DFT results

| crystal | symmetry | theory | remark | result |
|---|---|---|---|---|
| hexagonal HfS | P6₃/mmc, no. 194 | r2SCAN | metallic, and in good metals electrons carry most of the heat | bulk over shear modulus 1.63; longitudinal sound speed 5.29 km/s; transverse sound speed 3.07 km/s; mean sound speed 3.41 km/s; Debye temperature 395 K; minimum lattice thermal conductivity 0.96 W/(m K) |
| hexagonal La₃RuIn | P6₃/mmc, no. 194 | r2SCAN | - | permittivity at 633 nm (ε1) -3.7; permittivity at 633 nm (ε2) 17 |